Computed values

| Compound | Space group | System | Method | O–O bond length at the defect [Å] |
|---|---|---|---|---|
| α-Al2O3 | R-3c | Ga on Al's site next to interstitial O, charge +1, C1 symmetry | PBEsol at r2SCAN's lattice | 1.359 |